Task: estimate the HSE06 hybrid DFT result for interstitial H in amorphous In-Sn-Zn oxide (In:Sn:Zn = 3:1:2) (145-atom sample no. 3, Fermi level at the conduction band minimum, against ½H2) (remark: a learned potential made the glass; the activation energy is too high, to judge by measurements on In-Ga-Zn oxides).
Answer: lowest formation energy plus long-range migration barrier (charge +1) -0.18 eV

Task: estimate the HSE06 (relaxed in HSE06) result for hydrogen interstitial defect in a-Sn-Zn-O, Sn/Zn = 1/2 (154-atom sample no. 3, Fermi level at the conduction band minimum, against ½H2) (remark: a learned potential made the glass; the activation energy is too high, to judge by measurements on In-Ga-Zn oxides).
Answer: lowest formation energy plus long-range migration barrier (charge +1) 0.33 eV

Q: What does DD-PBE0 give for interstitial H in amorphous Ga2O3 (180-atom sample no. 3, Fermi level at the conduction band minimum, against ½H2) (remark: a learned potential made the glass; the activation energy is too high, to judge by measurements)?
A: The lowest formation energy plus long-range migration barrier (charge +1) is 1.36 eV.

Q: What does HSE06 (relaxed in HSE06) give for interstitial H in amorphous In-Sn-Zn oxide (In:Sn:Zn = 4:1:1) (150-atom sample no. 5, Fermi level at the conduction band minimum, against ½H2) (remark: a learned potential made the glass; the activation energy is too high, to judge by measurements on In-Ga-Zn oxides)?
A: The lowest formation energy plus long-range migration barrier (charge +1) is -0.24 eV.

Q: What does HISS give for hydrogen interstitial (H_i) in low-density amorphous InGaZnO4, density 5.53 g/cc (168-atom sample no. 4, Fermi level at the conduction band minimum, against ½H2) (remark: a learned potential made the glass; the activation energy is too high, to judge by measurements; corrected for the glass's own relaxation)?
A: The lowest formation energy plus long-range migration barrier (charge +1) is 0.86 eV.

Task: estimate the HSE06 hybrid DFT result for the H_i defect in amorphous In-Ga-Sn-Zn oxide (In:Ga:Sn:Zn = 2:1:1:2) (145-atom sample no. 6, Fermi level at the conduction band minimum, against ½H2) (remark: a learned potential made the glass; the activation energy is too high, to judge by measurements on In-Ga-Zn oxides).
Answer: lowest formation energy plus long-range migration barrier (charge +1) 0.13 eV

Q: What does HISS give for hydrogen interstitial defect in a-In-Si-O, In/Si = 5/1 (155-atom sample no. 6, Fermi level at the conduction band minimum, against ½H2) (remark: a learned potential made the glass; the activation energy is too high, to judge by measurements on In-Ga-Zn oxides)?
A: The lowest formation energy plus long-range migration barrier (charge +1) is 0.52 eV.

Q: What does HSE06 hybrid DFT give for interstitial H in amorphous In-Ge oxide (In:Ge = 5:1) (155-atom sample no. 6, Fermi level at the conduction band minimum, against ½H2) (remark: a learned potential made the glass; the activation energy is too high, to judge by measurements on In-Ga-Zn oxides)?
A: The lowest formation energy plus long-range migration barrier (charge +1) is -0.21 eV.